With r²SCAN+rVV10, we obtain for the reaction MoCl5 → MoCl5* (between the inhibitors) at a full inhibitor layer of pinacolborane (bound by HBpin → BC6H12O2* + ½ H2; 2.7 per nm²) on bare tungsten(110) (1.48 nm² cell) (remark: not checked against measurements; the adsorbed precursor is ionized, so this holds only at about one per cell; the inhibitors move aside, over an unknown barrier; the top may be a constrained point on the way into the layer) an activation energy Ea referenced to the adsorbed state of 1.07 eV. With transition-state theory on HSE06-D3(BJ)//r²SCAN+rVV10, we obtain for the reaction O-H* + Mo(MeCp)(CO)2(NO) → O-Mo(CO)2(NO)* + MeCpH (Mo(MeCp)(CO)2(NO) = dicarbonyl(methylcyclopentadienyl)(nitrosyl)molybdenum) at a full inhibitor layer of acetic acid (bound by AcOH + OH* → C2H3O2* + H2O; 3.4 per nm²), less one molecule per cell, on OH-terminated amorphous SiO2 (4.1 OH nm⁻²) (1.45 nm² cell, gas at 10 Pa) (remark: not checked against measurements; a higher saddle may lie on the way; an unconfirmed saddle; one patch of a glass that a learned potential made; the slab has a lower form; with estimated vibrations) a log10 of the net turnover frequency in s⁻¹ at 150 °C, neglecting competing reactions of -12.5, a log10 of the net turnover frequency in s⁻¹ at 250 °C, neglecting competing reactions of -10.4 and a log10 of the net turnover frequency in s⁻¹ at 350 °C, neglecting competing reactions of -8.9.